Simulation summary

## gaseous TiEt4, name: tetraethyltitanium
binary-encounter-Bethe (BEB) theory on Hartree-Fock orbitals with an ωB97M-V threshold results
remark: not checked against measurements
total electron impact ionisation cross-section at 10 eV: 0.595 Å²
total electron impact ionisation cross-section at 12 eV: 1.73 Å²
total electron impact ionisation cross-section at 15 eV: 4.11 Å²
total electron impact ionisation cross-section at 20 eV: 10.2 Å²
total electron impact ionisation cross-section at 30 eV: 18.8 Å²
total electron impact ionisation cross-section at 50 eV: 25.8 Å²

## germanium (100) surface (2×1) whose dimers each carry one hydrogen atom and one OH group, with all the groups on the same side of the row, Hf atom (in Cl3Hf; bonded to 3 Cl, and to 2 O of the surface) of reacted HfCl4 (split into Cl3HHfO (with OH from the slab, on O) and Cl (on Ge)), at a coverage of 0.78/nm²
PBEsol ΔSCF on r2SCAN+rVV10 geometries results
remark: not checked against measurements; other products may be lower; less sure, as electrons probably drifted into a level that the hole pulls down; less sure for a transition metal in a compound
Hf 4f7/2 chemical shift referenced to the hafnium atom bonded to 4 Cl in the free HfCl4 molecule: -2.55 eV

## bare Co(0001), C atom (bonded to 2 H and 2 C; one of 2 alike) of intact adsorbed BuSH, coverage 1.19 per nm²
PBEsol ΔSCF on r2SCAN+rVV10 geometries results
remark: its lab check passed, but had no case like this; at best metastable, as a reacted form is lower; the hole is probably overscreened in this small cell
C 1s core-level binding energy (CLBE, Fermi-level reference, aligned to one measured peak): 284.95 eV

## protonolysis reaction Mo(OH)2Cl3(g) + H2O(g) → Mo(OH)3Cl2(g) + HCl(g)
PW6B95-D3(BJ)//ωB97X-D3(BJ) results
remark: the same calculation in ωB97M-V missed its lab check on transition metals' reaction enthalpies
enthalpy of reaction at 298 K: 10.9 kJ/mol

## aqueous oxidation of the Si-As bond of SiH2(OH)-AsH2 (a cluster model of arsenic-doped silicon) by peracetic acid with HF, microsolvated by 3 additional waters, 1 M etchant with its components preassociated, oxidation via a stepwise route
ωB97M-V/SMD//B3LYP-D4 results
remark: this method missed its lab check
overall free-energy barrier ΔG‡ (25 °C, largest climb from the reactants or any earlier minimum): 87.8 kJ/mol
decadic logarithm of the Eyring–Polanyi rate per bond in s⁻¹ at 25 °C with the pre-formed etchant complex at 1 mol dm⁻³: -2.6

## Al2O3 on the Ga-terminated (001) face of GaAs, O atom (bonded to 1 Ga at 1.81 Å, 1 Al at 1.83 Å and 1 Mg at 1.94 Å; bonded to the added Mg; 0.3 Å into the amorphous Al2O3 from the interface) at a Ga dangling bond (backed by two As and one O) with Mg in place of the Ga (charge +2; 0.2 Å into the amorphous Al2O3 from the interface) in a stack
r2SCAN ΔSCF on HSE06 geometries results
remark: atoms' shifts narrowly missed their lab check; one small model of the interface; includes a wider rearrangement of the stack; atoms move off their sites; the defect has rebonded away from its first site
O 1s CLS vs. the same atom with the defect absent: 0.94 eV

## GaN(10-10), with one F on each top Ga and one H on each top N, surface Ga atom (bonded to 3 N, and to Cl of the adsorbate; 1.6 Å below the adsorbate-free surface's top heavy atom) beside reacted SiMe3Cl (split into C3H9FSi (with F from the slab, with no bond to the surface) and Cl (on Ga)), at a coverage of 1.01/nm²
r2SCAN+rVV10 results
remark: other products may be lower
shortest Ga–N bond: 1.94 Å
maximum bond distance r_max(Ga–N): 1.95 Å
Ga–Cl(ads) bond length: 2.16 Å

## ZrSiO4 (No. 141), Al(Si)-F(O) associate, Q = -1, S = 1/2, point group ~Cs
HSE results
total spin population on the Al atoms: 0.00 electrons
total spin population on the F atoms: 0.04 electrons
total spin population on the O atoms: 0.18 electrons
total spin population on the Si atoms: 0.02 electrons
total spin population on the Zr atoms: 0.76 electrons

## CoSi2 (No. 225), randomly distributed Al_Si substitutional defects, 5.8 defects per 100 lattice sites, i.e. 9% of the Si sublattice
r2SCAN on PBEsol geometries results
approximate Co share of the projected DOS at the Fermi level: 78 %
approximate Si share of the projected DOS at the Fermi level: 20 %
approximate Al share of the projected DOS at the Fermi level: 2 %

## amorphous indium gallium zinc oxide with an atomic ratio of In:Ga:Zn = 3:2:1, O atom (neighbours Ga at 1.88 Å (which has 4 O), In at 2.22 Å (6 O), In at 2.23 Å (6 O), In at 2.35 Å (6 O)), defect-free, melt-quenched sample 1, broadened by 1 eV, energy scale aligned to the experimental peak of ZnO
r2SCAN with a full core hole results
remark: such values missed their lab check; a learned potential made the glass
O K-edge absorption onset at a cross section of 0.25 Mb: 532.16 eV
O K-edge XAS centroid (528–548 eV): 538.20 eV
O K-edge XAS peak position (1st of 2 peaks): 534.1 eV
energy of the 2nd of 2 peaks in the O K-edge XANES: 538.6 eV

## Mg-doped AlSb (F-43m, 5.4×10²⁰ cm⁻³, 3.12% of Al sites substituted), periodically repeated neutral impurity, at the pure host's r2SCAN+rVV10 lattice constants, SOC not included
TASK on r2SCAN geometries results
remark: the same calculation in HSE06 missed its lab check
calculated doping-induced band gap change between the host-like band edges: -0.022 eV

## monoclinic HfO2, Mg(Hf)-Nb(Hf) associate, charge -2, spin 1/2, about C1 symmetry, nucleus: Nb with 7 O at 1.92 to 2.31 Å, part of the defect and with the most spin
DD-PBE0 on HSE06 geometries results
remark: transition-metal guests' couplings missed their lab check; much of the isotropic part may be the PAW potential's error; the PAW potential put a test molecule's isotropic part far off; the orbital term is left out, and may be large
A_iso(⁹³Nb): -240 MHz

## wurtzite InN (P63mc), Mo on In's site, charge +3, no free-carrier scattering, 1e20 defects/cm³, 300 K, relaxation-time approximation
PBEsol (partly with r2SCAN force constants) + T-matrix and Boltzmann transport results
remark: the same calculation in r2SCAN missed its lab check on dopants that give free carriers; the defect's scattering is probably a little low; the change in the bonds probably reaches beyond the atoms calculated; from a small supercell, whose images affect the defect strongly; the host's gap nearly or wholly closes in this functional
cut-off frequency below which phonon modes account for 50% of the lattice heat conduction: 1.4 THz
phonon MFP Λ at κ_cum/κ_L = 50%: 460 nm

## amorphous In-Ga-Zn oxide (In:Ga:Zn = 4:1:1), In atom (neighbours O at 2.08, 2.10, 2.14, 2.17 and 2.21 Å; nearest metal Zn at 3.16 Å; 2.41 Å from the defect) at an O vacancy (charge +2; the missing O was bonded to 2 In and 1 Ga; nearest metals Ga at 2.2 Å, In at 2.3 Å, In at 2.4 Å, Zn at 3.0 Å and In at 3.0 Å)
HSE06 ΔSCF on r2SCAN geometries results
remark: not checked against measurements; a learned potential made the glass; includes a lasting rearrangement of the glass; without the cell's charged background, about 0.2 eV higher per unit of positive charge
In 3d BE shift vs. mean In BE of the defect-free film: 0.33 eV

## CH3CH(CH3)OH* → CH3C(CH3)OH* + H* on Ir(111) precovered with 7.8 Cl/nm², 1.03 nm² of surface per periodic cell
r2SCAN+rVV10//rev-vdW-DF2 results
remark: the same calculation in rev-vdW-DF2 missed its lab check on clean surfaces' barriers; the layer rearranges into a higher form than its reference, and a lower one may exist; the barrier may be too high, as the path starts above the reactants' lowest state; the search may have missed a lower arrangement of the layer; the barrier may be too low, as DFT didn't follow the whole path
barrier height from the adsorbed reactant to the transition state: 0.78 eV

## RhCl3 on Cl/Rh(111) at an Cl precoverage of 6.0 atoms/nm², 1.01 nm² of surface per periodic cell
optB88-vdW//rev-vdW-DF2 results
remark: the same calculation in rev-vdW-DF2 missed its lab check on clean surfaces; an adsorbed state may be short-lived; it may split as it lands
adsorption energy relative to that on the clean surface (positive = destabilized): 1.96 eV

## SiC (P63mc), Ta on Si's site at the Si core of the basal 90° Shockley partial, 4H polytype, Burgers vector 1/3⟨1-100⟩, line along ⟨11-20⟩, glide plane (0001), core structure: glide set, with the double-period reconstruction, one defect per 12.3 Å of line
HSE06 on r2SCAN geometries results
remark: the same calculation in r2SCAN missed its lab check in Si
segregation energy to the dislocation with E_F at VBM + 0.6 eV, sign chosen so that positive means attraction: 0.95 eV
segregation energy to the dislocation with E_F at VBM + 2.91 eV, sign chosen so that positive means attraction: 1.51 eV

## diffusion of the interstitial H along the Σ5 (001) twist grain boundary in diamond-cubic Si, charge state q = -1
DD-PBE0 results
remark: not checked against measurements; no finite-size charge correction
diffusion barrier along [310]: 0.75 eV

## aqueous conversion of [Pb(C2HO4)(H2O)2]⁺ (distorted seesaw, singlet, ligand bound by 2 carboxyl O, protonated at carboxyl O) to [Pb(C2HO4)(H2O)3]⁺ (square pyramidal, singlet, ligand bound by 2 carboxyl O, protonated at carboxyl O), balanced by liquid water; ligand, in any protonation state: oxalate
ωB97M-V/SMD//B3LYP-D4 with no outer waters results
remark: not checked against measurements
ΔG°(25 °C): 14.4 kJ/mol

## gaseous Se(NH2)(OtBu), name: amido(tert-butoxo)selenium
G0W0@ωB97X-D3(BJ)//ωB97X-D3(BJ) results
E_B of occupied level 1 (numbered from the HOMO, degenerate levels grouped): 8.5 eV
E_B of occupied level 2 (numbered from the HOMO, degenerate levels grouped): 10.0 eV
E_B of occupied level 3 (numbered from the HOMO, degenerate levels grouped): 10.5 eV
E_B of occupied level 4 (numbered from the HOMO, degenerate levels grouped): 11.7 eV
E_B of occupied level 5 (numbered from the HOMO, degenerate levels grouped): 12.5 eV
E_B of occupied level 6 (numbered from the HOMO, degenerate levels grouped): 12.8 eV

## aqueous cleavage of the Si-H bond of Si-H on the dimer of a nine-atom cage cut from Si(100) and capped with H (a cluster model of silicon) by HF2⁻ with NH4⁺, associative mechanism, 3 additional explicit waters, preformed etchant complex at 1 mol/L
r2SCAN-D4/SMD//B3LYP-D4 results
remark: this method missed its lab check; the change with temperature is unreliable
decadic logarithm of the Eyring–Polanyi rate per bond in s⁻¹ at 80 °C with the pre-formed etchant complex at 1 mol dm⁻³: -4.1

## CuAu-I ordered In0.5Ga0.5As (No. 115), sulfur hopping between interstitial positions, an ordered alloy, path: the lowest for long-range travel within one plane, charge 0
GGA-PBEsol results
remark: a rival form or path lies close; not checked against measurements
ΔP_min, lowest principal value of the transition-state elastic dipole tensor less the orientational average of the ground-state one (P > 0 for expansion): -5.7 eV
ΔP_2 (ΔP_1 ≤ ΔP_2 ≤ ΔP_3), principal values of the saddle-point elastic dipole minus the orientation-averaged ground-state dipole, positive = expansive: -0.8 eV
max. principal value of the migration dipole tensor, transition state minus orientational average of the ground state (> 0 for expansion): 7.6 eV

## PdSi (No. 62), freestanding 0.84-nm-thick (100)-oriented thin film, 12-atomic-layer slab, both surfaces Si-terminated, unrelaxed spacing of 0.97 Å to the subsurface Pd layer, T = 300 K, transport along [001]
PBEsol + non-self-consistent spin-orbit coupling on rescaled r2SCAN geometries results
remark: not checked against measurements
G_ball/W: 2.49 G₀/nm
ballistic conductance normalised to cross-sectional area: 0.232 ×10¹⁵ S/m²
ballistic conductance per area normalized to the bulk value: 0.501
conductivity relative to bulk at the same constant relaxation time: 0.237

## step HI* + F* → HF* + I* on Mo(110) with a preadsorbed F coverage of 10.7 nm⁻², 1.12 nm² of surface per periodic cell
rev-vdW-DF2 results
remark: this method missed its lab check on clean surfaces' barriers; the layer has a lower arrangement that the search missed
coverage-induced shift of the transition-state energy from its clean-surface value, both relative to the gas phase: 0.72 eV

## amorphous indium zinc oxide with an atomic In:Zn ratio of 1:3, Zn atom (bonded to 5 O; 3.81 Å from the defect) at interstitial H (charge -1; as H on metal; nearest metals Zn at 1.6 Å, In at 1.9 Å, Zn at 2.7 Å, Zn at 3.0 Å and Zn at 3.1 Å)
r²SCAN results
remark: such values missed their lab check; a learned potential made the glass; usually not the lowest form at this charge
⁶⁷Zn C_Q: 6.9 MHz
η (EFG): 0.87

## interstitial O atom in the vicinity of the a-Al2O3/a-In3GaZn2O8 interface, 2.5 Å into the amorphous In3GaZn2O8 from interface 2, bonded to 1 Ga + 2 In + 1 Zn at charge +1, bonded to 3 In + 1 Zn at charge -2
HSE results
remark: one site in one model; a metastable level; the glass itself may hold the carrier; not converged with the cell's size; this method missed its lab check; includes rebonding
vertical trap level E_T − E_V(a-In3GaZn2O8) for charge -2 → -1: 0.10 eV
E(q = -1, geometry of q = -2) − E(q = -1, relaxed geometry): 1.23 eV
configuration-coordinate difference ΔQ between the -1 and -2 charge states: 16.4 amu^½ Å

## CH3O adsorbed on a Ru(10-15) slab already carrying 1.2 chd per nm², 1.69 nm² cell, chd: 1,3-cyclohexadiene
r2SCAN+rVV10//rev-vdW-DF2 results
remark: the same calculation in rev-vdW-DF2 missed its lab check on clean surfaces; the clean surface's cell may differ in width
adsorption energy relative to that on the clean surface (positive = destabilized): 0.13 eV

## zinc-blende InP (F-43m), Mg on In's site next to O on P's site, charge 0, C3v symmetry, local vibrational mode: the 4th highest of 4, 2-fold degenerate, in a phonon gap
r²SCAN results
fraction of the mode's kinetic energy localized on the defect's Mg atom: 0.39
fraction of the mode's kinetic energy localized on the defect's O atom: 0.11
mode KE fraction on one P at 2.60 Å from defect Mg (max. of 3 values): 0.04
fraction of the mode's kinetic energy on a P atom 2.60 Å from the defect's Mg atom (2nd largest fraction among 3 such atoms): 0.04
fraction of the mode's kinetic energy on a P atom 2.60 Å from the defect's Mg atom (3rd largest fraction among 3 such atoms): 0.04
fraction of the mode's kinetic energy on a nearby In atom (larger contribution of 2 such atoms): 0.03

## amorphous In2O3, O atom (bonded to 4 In; 3.84 Å from the defect) at interstitial H (charge -1; as a hydroxyl; nearest metals In at 2.5 Å, In at 2.6 Å, In at 2.8 Å, In at 2.9 Å and In at 3.0 Å)
HSE06 on r2SCAN geometries results
remark: such values missed their lab check; a learned potential made the glass; it may ionize in a larger cell; metals trap two of the electrons, and in HSE06 such forms are almost never as stable as charge +1; includes a lasting rearrangement of the glass
nuclear quadrupole coupling constant C_Q of ¹⁷O: -1.79 MHz

## H-containing amorphous SiBCN (8 at.% H, simulated as Si28B24N54C8H10), reaction B-N + HBr → B-Br + H-N of one molecule with one B-N bond, selected typical bond: 1.44 Å, target B coordination: 2 N and 1 C, leaving N coordination: 2 B and 1 Si, angles to the bond at that N: 98°, 129°
transition-state theory on r2SCAN+rVV10 results
remark: not checked against measurements; the glass is a bond-switching model; this glass's gap and easiest reactions may be those of defects; the attacked bond doesn't fully break; no tunnelling or back reaction
log10 of the first-order rate constant in s⁻¹ at 400 °C for a molecule adjacent to the bond: 11.8
log10 of the reaction rate per bond in s⁻¹ at 400 °C, in equilibrium with the gas at 1 bar: -13.6
log10 of the first-order rate constant in s⁻¹ at 900 °C for a molecule adjacent to the bond: 12.4
log10 of the reaction rate per bond in s⁻¹ at 900 °C, in equilibrium with the gas at 1 bar: -5.7

## alpha-Al2O3, Ca(Al)-Hf(Al) associate, charge +2, spin 1, about C1 symmetry, nucleus: Hf with 6 O at 2.00 to 2.08 Å, part of the defect, 5.36 Å from the atom with the most spin
HSE results
remark: the isotropic part lacks core polarization
isotropic hyperfine coupling constant of ¹⁷⁷Hf: -0.18 MHz
¹⁷⁷Hf dipolar HFC A_dip (A∥ = A_iso + 2A_dip): 0.02 MHz

## β-Ga2O3, S(O)-S(O) associate, charge +1, spin 1/2, on the O site with 3 Ga at a mean 1.91 Å and the O site with 3 Ga at a mean 1.91 Å, about Ci symmetry, nucleus: O with 3 Ga at 1.84 to 1.95 Å, 3.14 Å from the atom with the most spin, mean of 2 alike
PBEsol on HSE06 geometries results
remark: this charge is never the stable one
isotropic hyperfine parameter a for ¹⁷O: -7.04 MHz
axial component of the ¹⁷O hyperfine tensor, (A∥ − A_iso)/2: -2.63 MHz
¹⁷O quadrupole coupling constant: 5.28 MHz
atomic spin population (Voronoi partitioning): 0.016 electrons